formula, space group, system, functional, remark, surface energy [J/m2], experiment
C49-TiSi2, -, "(001) surface, 5.3 Å film", DFT (LDA), -, 2.1, -
NiPtGe2, "Pmn21, #31", "(100) surface, 7.2 Å film", DFT (PBE), -, 1.2, -
Co, Fm-3m, "(111) surface, 6.0 Å film", PW91, doubtful: it includes the strain energy of another functional's geometry, 2.1, "Co (Fm-3m): mean surface energy = 2.282 J/m² (high temperature, near melting point)"
Li3Ga2, R-3m, "(0001) surface, 4.6 Å film", WC, doubtful: it includes the strain energy of another functional's geometry, 0.7, -
MoW2Si6, "Fmmm, #69", "(001) surface, 6.8 Å film", DFT (PBE), doubtful: it includes the strain energy of another functional's geometry, 2.3, -
ordered W0.5Mo0.5, "Cmmm, #65", "(010) surface, 11.2 Å film", PET-OMAD-S (machine-learned potential), -, 3.2, -
CdZnO2, Pmc21, "(010) surface, 6.1 Å film", DFT (PBE), -, 0.7, -
Ti3GaBe2, "P-3m1, #164", "(10-10) surface, 11.0 Å film", DFT (PBEsol), -, 2.3, -